compound	symmetry	theory	mixing energy relative to CdTe and ZnTe in the F-43m structure [meV per atom]
Zn3CdTe4	P-43m	PBE+D3	9.322